Sr4Zn3Ge (Pmm2, orthorhombic), pair: Ge Zn by a learned potential => minimum MLIP antisite pair formation energy (cells relaxed with the MLIP, not with DFT) -0.06 eV, MLIP energy of the most stable alternative ordering relative to the crystal (smallest cells, or any cell if clearly below the crystal, relaxed with the MLIP but not DFT) -13 meV per atom
Fe7Ni2 (P-3m1) by a learned potential => minimum MLIP antisite pair formation energy (cells relaxed with the MLIP, not with DFT) -0.23 eV, MLIP energy of the most stable alternative ordering relative to the crystal (smallest cells, or any cell if clearly below the crystal, relaxed with the MLIP but not DFT) -17 meV per atom
Ti3Nb2Ge3 (P63/mcm, hexagonal), pair: Nb Ti by a learned potential => minimum MLIP antisite pair formation energy (cells relaxed with the MLIP, not with DFT) -0.07 eV, MLIP energy of the most stable alternative ordering relative to the crystal (smallest cells, or any cell if clearly below the crystal, relaxed with the MLIP but not DFT) -15 meV per atom
AgCd2AlTe4 (I-42m), pair: Ag Cd by a learned potential => minimum MLIP antisite pair formation energy (cells relaxed with the MLIP, not with DFT) 0.26 eV, MLIP energy of the most stable alternative ordering relative to the crystal (smallest cells, or any cell if clearly below the crystal, relaxed with the MLIP but not DFT) 5 meV per atom
L12 FeNi3 (Pm-3m, cubic), pair: Fe Ni by a learned potential => minimum MLIP antisite pair formation energy (cells relaxed with the MLIP, not with DFT) 0.49 eV, MLIP energy of the most stable alternative ordering relative to the crystal (smallest cells, or any cell if clearly below the crystal, relaxed with the MLIP but not DFT) 15 meV per atom
AgMgGaTe3 (C2221), pair: Ag Mg by a learned potential => minimum MLIP antisite pair formation energy (cells relaxed with the MLIP, not with DFT) 0.34 eV, MLIP energy of the most stable alternative ordering relative to the crystal (smallest cells, or any cell if clearly below the crystal, relaxed with the MLIP but not DFT) 17 meV per atom
YPdPt4Al2 (I4/mmm, tetragonal), pair: Pd Pt by a learned potential => minimum MLIP antisite pair formation energy (cells relaxed with the MLIP, not with DFT) 0.17 eV, MLIP energy of the most stable alternative ordering relative to the crystal (smallest cells, or any cell if clearly below the crystal, relaxed with the MLIP but not DFT) 19 meV per atom
Co3Ni13 (Im-3m, cubic) by a learned potential => minimum MLIP antisite pair formation energy (cells relaxed with the MLIP, not with DFT) -0.06 eV, MLIP energy of the most stable alternative ordering relative to the crystal (smallest cells, or any cell if clearly below the crystal, relaxed with the MLIP but not DFT) -6 meV per atom
Mg2ZnAs2 (P3m1, trigonal), pair: Mg Zn by a learned potential => minimum MLIP antisite pair formation energy (cells relaxed with the MLIP, not with DFT) 0.09 eV, MLIP energy of the most stable alternative ordering relative to the crystal (smallest cells, or any cell if clearly below the crystal, relaxed with the MLIP but not DFT) 92 meV per atom
Cu3AsSe2S2 (C2, monoclinic), pair: S Se by a learned potential => minimum MLIP antisite pair formation energy (cells relaxed with the MLIP, not with DFT) 0.03 eV, MLIP energy of the most stable alternative ordering relative to the crystal (smallest cells, or any cell if clearly below the crystal, relaxed with the MLIP but not DFT) 4 meV per atom
Ga2GeS (I-42d, tetragonal), pair: Ge S by a learned potential => minimum MLIP antisite pair formation energy (cells relaxed with the MLIP, not with DFT) 0.99 eV, MLIP energy of the most stable alternative ordering relative to the crystal (smallest cells, or any cell if clearly below the crystal, relaxed with the MLIP but not DFT) 29 meV per atom
Ca2Cu2Ga (Immm, orthorhombic), pair: Cu Ga by a learned potential => minimum MLIP antisite pair formation energy (cells relaxed with the MLIP, not with DFT) 0.42 eV, MLIP energy of the most stable alternative ordering relative to the crystal (smallest cells, or any cell if clearly below the crystal, relaxed with the MLIP but not DFT) 37 meV per atom